| formula | space group | theory | result |
|---|---|---|---|
| Sc₅Rh₆Zn | Immm, no. 71 | DFT (r2SCAN) | V/N 15.9 Å³ per atom |
| C8H12N6O3 | P-1 | r²SCAN+rVV10 shifted to the HSE06 gap | RI at 589 nm (vibration direction 37° from a) 1.61; refractive index for 589 nm light polarised at an angle of 28° to the b-axis 1.77; n(589 nm) at 48° from c 1.85 |